Computed values

Compound; Space group; Case; Theory; Remark; Result
cubic perovskite MgCsF3; -; [111] axis strained uniaxially by +3%; PBE+D3(BJ); -; "hole effective mass (harmonic mean over directions) 1.352 m0; total energy per atom referenced to zero strain 4.379 meV atom⁻¹; stress along the uniaxial loading direction (positive for tension) 3.461 GPa"
Ba2Na2H3F3; P-4m2; pressurized to 3 GPa; mBJ; doubtful; hole effective mass (harmonic mean over directions) 2.748 m0
Al2BiLaO6; I-42m; -; MS2; -; hole effective mass (harmonic mean over directions) 1.305 m0
VYN2Br2; R3m; -; PBE; -; hole effective mass (harmonic mean over directions) 1.790 m0
ZrS2; P2_1/c; -; LDA; -; hole effective mass (harmonic mean over directions) 0.425 m0
SnHfZn2O6; R3; pressurized to 4 GPa; r2SCAN+rVV10; doubtful; hole effective mass (harmonic mean over directions) 3.111 m0
CaCN2; R-3m; -2.4% uniaxial strain along [11-20]; SCAN; -; "hole effective mass (harmonic mean over directions) 0.848 m0; total energy per atom referenced to zero strain 2.096 meV atom⁻¹; stress along the uniaxial loading direction (positive for tension) -2.077 GPa"
Zn4CdMgS6; R3m; -; LDA; -; hole effective mass (harmonic mean over directions) 0.547 m0
TaAlPb2O6; P4/mmm; -; rev-vdW-DF2; -; hole effective mass (harmonic mean over directions) 0.492 m0
SnGe3Te4; Cm; -1% biaxial strain in the (001) plane; r²SCAN; -; hole effective mass (harmonic mean over directions) 0.164 m0
VNbO5; Cm; pressurized to 8 GPa; PBEsol; -; hole effective mass (harmonic mean over directions) 1.893 m0
CuPt-ordered Ga0.5Al0.5As; R3m; -; PBE+D3(BJ); -; hole effective mass (harmonic mean over directions) 0.160 m0